Simulation summary

Bi3SbSe3Te3 in R3m, +1.5% shear strain between [11-20] and [1-100] by PET-MAD-S 1.6+D3(BJ) (machine-learned potential) -> E(ε) − E(0) 0.520 meV/atom, shearing stress (τ) 0.355 GPa
PdTe2 in P-3m1, -1% biaxial strain in the (0001) plane by MACE-MPA-0 (machine-learned potential) -> E(ε) − E(0) 1.577 meV/atom, half-trace of the in-plane stress tensor (compression negative) -0.994 GPa
lanthanum vanadite (LaVO3) in R-3c, +1.5% shear strain between [11-20] and [1-100] by PBEsol (remark: doubtful: the cell may not be fully relaxed) -> E(ε) − E(0) 0.625 meV/atom, shearing stress (τ) 1.141 GPa
PdRb2F6 in Fm-3m, -2% biaxial strain in the (001) plane by rev-vdW-DF2 -> E(ε) − E(0) 1.494 meV/atom, half-trace of the in-plane stress tensor (compression negative) -0.657 GPa
PdBa2O3 in Immm, +3% biaxial strain in the (001) plane, other dimensions held by MACE-MPA-0 (machine-learned potential) -> E(ε) − E(0) 15.49 meV/atom, half-trace of the in-plane stress tensor (compression negative) 4.217 GPa
SnBa2 in Pnma, +3% uniaxial strain along [001] by PBE -> E(ε) − E(0) 3.575 meV/atom, axial stress under uniaxial loading (tensile positive) 0.873 GPa
LiF2H in R-3m, +2% biaxial strain in the (0001) plane by PBE+D3(BJ) -> E(ε) − E(0) 1.716 meV/atom, half-trace of the in-plane stress tensor (compression negative) 1.574 GPa
MoWSi4 in P2, +2% biaxial strain in the (001) plane by PET-OMat-S (machine-learned potential) -> E(ε) − E(0) 14.40 meV/atom, half-trace of the in-plane stress tensor (compression negative) 8.298 GPa
high quartz (silica), -1% uniaxial strain along [0001] by non-SCC DFTB (tight binding) -> E(ε) − E(0) 0.388 meV/atom, axial stress under uniaxial loading (tensile positive) -0.945 GPa
ZnK4P2 in C2221, +4.5% biaxial strain in the (001) plane by LDA -> E(ε) − E(0) 15.61 meV/atom, half-trace of the in-plane stress tensor (compression negative) 1.759 GPa
Ga5As4Sb in R3m, -2.4% uniaxial strain along [0001] by PBEsol -> E(ε) − E(0) 5.447 meV/atom, axial stress under uniaxial loading (tensile positive) -2.908 GPa
TiSi2O6 in C2, +0.75% biaxial strain in the (001) plane by PBE -> E(ε) − E(0) 0.373 meV/atom, half-trace of the in-plane stress tensor (compression negative) 0.510 GPa